Computed values

| formula | case | theory | remark | surface density of contacts between the film's O and the electrode's W [per nm²] | minimum distance between O in the film and W in the electrode [Å] | ⟨d⟩ of O(film)–W(electrode) contacts [Å] | surface density of contacts between the film's Zr and the electrode's W [per nm²] | minimum distance between Zr in the film and W in the electrode [Å] | ⟨d⟩ of Zr(film)–W(electrode) contacts [Å] |
|---|---|---|---|---|---|---|---|---|---|
| polar Pca2_1 Hf0.5Zr0.5O2(001) slab between the (110) faces of two tungsten electrodes shorted together | 8 cation planes thick, ordered alloy, bcc W strained to fit the film, abrupt single-domain model, polarization counted from cubic fluorite, with 1/2 H added for each outermost cation at its top interface, polarized toward the top interface, at the interface that the polarization points away from | r2SCAN+rVV10 | not checked against measurements | 18.9 | 2.07 | 2.18 | 13.9 | 2.94 | 3.41 |